Simulation summary

At the rev-vdW-DF2 level, the dissociation of adsorbed Hf(N(CH3)2)2 into adsorbed Hf(N(CH3)2) and N(CH3)2 on Hf/N-terminated HfN(100) (remark: the program warned about an electronic state) shows a Hf-N bond length in the transition state (breaking bond) of 3.35 Å, a magnitude of the imaginary frequency at the transition state in the rigid-slab approximation of 88 cm^-1, a Q_ads^TS (Bader, net) of -0.64 e and a zero-point energy contribution to the forward activation barrier of -0.04 eV.